First-principles data

aluminum nitride, C dopant on a N site paired with a Hf dopant on an Al site, charge -1, spin 1/2, about Cs symmetry, nucleus: Al with 4 N at 1.85 to 1.90 Å, 3.2 Å from the atom with the most spin, mean of 2 alike
functional: DD-PBE0 on HSE06 geometries
remark: the isotropic part lacks core polarization
isotropic ²⁷Al hyperfine coupling a: 22.2 MHz
axial ²⁷Al hyperfine coupling b (A∥ = a + 2b): 1.13 MHz

sapphire (alumina), Hf dopant on an Al site paired with a Mg dopant on an Al site, charge -1, spin 1/2, about C3 symmetry, nucleus: Al with 6 O at 1.82 to 2.00 Å, 2.9 Å from the atom with the most spin, mean of 3 alike
functional: PBEsol on HSE06 geometries
remark: the isotropic part lacks core polarization
isotropic ²⁷Al hyperfine coupling a: 30.6 MHz
axial ²⁷Al hyperfine coupling b (A∥ = a + 2b): 0.39 MHz